formula	space group	functional	result
MnSc3Hf3N8	R-3m	r²SCAN	computed Eg^SOC 0.00 eV
langasite-type Ba3Zn3(TeO6)(PO4)2	-	r²SCAN	closest P–O contact distance 1.53 Å; closest Zn–O contact distance 1.89 Å; closest Te–O contact distance 1.93 Å; closest Ba–O contact distance 2.65 Å
monoclinic Pd5Cu2Au5 intermetallic	C2/m	r²SCAN	V/N 15.5 Å^3/atom
hexagonal HfTaCAs	P-6m2	r²SCAN	G-modulus 140 GPa; Young's modulus of elasticity 344 GPa; Poisson's ratio 0.23; ρ_calc 12.5 g/cm3; bulk modulus B 209 GPa; universal anisotropy factor AU 0.26
triclinic nickel palladium selenide (Ni2PdSe4)	P-1	r²SCAN	magnetic moment 0.00 μB per atom
Hg2TeSe	P-4m2	r²SCAN+rVV10	g(EF) 0.007 per eV per atom
tetragonal potassium bismuth fluoride (KBiF6)	P42/mcm	r²SCAN	ΔHf -2.38 eV atom⁻¹
trigonal PdAgSn2 intermetallic	P-3m1	r²SCAN	mean Bader atomic volume of palladium 20.0 Å³; mean Bader atomic volume of silver 20.6 Å³; mean Bader atomic volume of tin 22.8 Å³
monoclinic Ba2Mg2Ga intermetallic	C2/c	r²SCAN	elastic stiffness C44 15.4 GPa; elastic stiffness C55 17.9 GPa; elastic stiffness C66 9.7 GPa; elastic stiffness C15 -3.8 GPa; elastic stiffness C25 5.2 GPa; elastic stiffness C35 -0.9 GPa
monoclinic Cr3Pd7 intermetallic	C2/m	r²SCAN	slope of ln(magnetic moment) vs. ln(volume) 0.57; bulk modulus B 162 GPa
orthorhombic Ba3Au2Al9 intermetallic	Immm	r²SCAN	g(EF) 0.27 per eV per atom
tetragonal Pd14AlSn intermetallic	P4/mmm	r²SCAN	imaginary part of the interband dielectric function at 0.5 eV 85; imaginary part of the interband dielectric function at 0.75 eV 57; imaginary part of the interband dielectric function at 1 eV 42; imaginary part of the interband dielectric function at 1.25 eV 33; imaginary part of the interband dielectric function at 1.5 eV 27; imaginary part of the interband dielectric function at 2 eV 18
hexagonal Sr2Au3Sn6 intermetallic	P-62m	r²SCAN	reflectivity at 450 nm 58 %; reflectivity at 550 nm 58 %; reflectivity at 633 nm 63 %; reflectivity at 650 nm 62 %
Ca2PdPt3	R-3m	r²SCAN	CIELAB lightness L* 80; CIELAB red-green coordinate a* 3; CIELAB b* 6; metric chroma C*ab 6
monoclinic Zr2Fe2GeSiC	Cm	r²SCAN	ΔHf -0.58 eV atom⁻¹
Ca2LaMn4AmO12	Pm	r²SCAN+U	total DOS at the Fermi energy calculated with SOC 0.27 per eV per atom